First-principles data

Ga7BN8(001) surface (Cm) (outermost layer N, subsurface Ga2N, from the bulk band edges) was studied in r²SCAN, where its ionization potential equals 5.77 eV.